Computed values

Calculations on substitutional lead on the titanium site ($\mathrm{Pb_{Ti}}$) in rutile titanium dioxide (dopant-favourable growth limit, (Δμ_Pb, Δμ_Ti) = (-1.73, -7.76) eV with respect to the elements) with r²SCAN with HSE06 band edges (remark: not checked against measurements) yield a formation energy with Fermi level at valence band top (charge 0) of 1.77 eV, a formation energy with Fermi level at valence band top (charge -1) of 4.51 eV, a formation energy with Fermi level at valence band top (charge -2) of 6.95 eV and a formation energy with Fermi level in mid gap of 1.77 eV.